Calculated properties

With ωB97X-V, we obtain for the transition structure for formation of Mo(CH₃)F₅ and In(CH₃)₂F via gas-phase ligand exchange of MoF₆ with In(CH₃)₃ (on the singlet potential energy surface) an In···F separation in the nascent bond of 2.35 Å and a Mayer bond order between the bond-forming In and F atoms of 0.11. Calculations on the first transition state in the aqueous cleavage of the In-O bond of In(OH)2(H2O)-OSn(OH)3 (a cluster model of an oxide of In, Ga, Zn or Sn, such as IGZO or ITO) by HF with H3O⁺ (3 further explicit waters, etchant at 1 mol/L, its parts already together, a path on which the metal first binds the new group; at this point: In-F forms) with B3LYP-D4/C-PCM yield an interatomic distance r(In-F) for the developing bond of 2.488 Å.